DFT results

Task: estimate the r2SCAN result for Y4Hf3 (space group I4/mmm).
Answer: C33 70.77 GPa, C44 31.59 GPa, VRH Poisson's ratio 0.305, isotropic aggregate V_P 3.390 km/s, shear sound speed (polycrystalline) 1.795 km/s and Debye temperature from elastic constants 197.1 K

Q: What does PBEsol+D3(BJ) give for C10H4F2O2S (space group Pnma) (remark: doubtful: it includes the strain energy of another functional's geometry)?
A: The ΔE_f is -0.3 eV atom⁻¹.

Q: What does r2SCAN give for Sr2PtAl (space group No. 160) ((0001) in-plane biaxial strain of +1.2%)?
A: The out-of-plane strain normal to (0001) is -0.980 %.

Q: What does MACE-MPA-0 (machine-learned potential) give for RhCo3Ni2 (space group No. 38) ((001) in-plane biaxial strain of +1.2%)?
A: The atomic volume is 12 A^3/atom.